| formula | system | method | remark | result |
|---|---|---|---|---|
| the reaction Mo(N(CH3)2)4* → Mo(N(CH3)2)3* + N(CH3)2* on Mo(110) precovered with 3.4 C2H5 per nm² | 1.75 nm² cell | harmonic transition-state theory on optB88-vdW//rev-vdW-DF2 | the same calculation in rev-vdW-DF2 missed its lab check on clean surfaces' barriers; may be too fast, as any rise to the separated fragments isn't counted | log10 of the forward rate constant in s⁻¹ at 200 °C 8.3; log10 of the forward rate constant in s⁻¹ at 300 °C 9.2; log10 of the forward rate constant in s⁻¹ at 400 °C 9.8; log10 γ (reaction probability per gas-phase collision with the surface, no blocking by the layer, 300 °C) 0.0 |
| the reaction Co(C2H5)Cl* → Co(C2H4)Cl* + H* on Co(0001) | - | harmonic transition-state theory on optB88-vdW//rev-vdW-DF2 | the same calculation in rev-vdW-DF2 missed its lab check on barriers | log10 of the forward rate constant in s⁻¹ at 200 °C 6.2; log10 of the forward rate constant in s⁻¹ at 300 °C 7.3; log10 of the forward rate constant in s⁻¹ at 400 °C 8.0; log10 of the reverse reaction rate per site in s⁻¹ at unit coverages and 300 °C 4.4 |
| cyclo[C(CHC)CHCHCHCH]_ad + O_ad → cyclo[C(CHC)CCHCHCH]_ad + OH_ad on the (111) surface of Ir | - | harmonic transition-state theory on optB88-vdW//rev-vdW-DF2 | the same calculation in rev-vdW-DF2 missed its lab check on barriers; the barrier may be too low, as DFT didn't follow the whole path | log10 k_fwd (s⁻¹ per site, unit coverages) at 200 °C -1.8; log10 k_fwd (s⁻¹ per site, unit coverages) at 300 °C 0.8; log10 k_fwd (s⁻¹ per site, unit coverages) at 400 °C 2.7; log10 of the reverse reaction rate per site in s⁻¹ at unit coverages and 300 °C 8.0 |
| bond scission of adsorbed OBO that gives BO* and O* on ruthenium (0001) | - | harmonic transition-state theory on optB88-vdW//rev-vdW-DF2 | the same calculation in rev-vdW-DF2 missed its lab check on barriers | log10 of the forward rate constant in s⁻¹ at 200 °C 0.8; log10 of the forward rate constant in s⁻¹ at 300 °C 2.9; log10 of the forward rate constant in s⁻¹ at 400 °C 4.3; log10 of the reverse reaction rate per site in s⁻¹ at unit coverages and 300 °C 4.0 |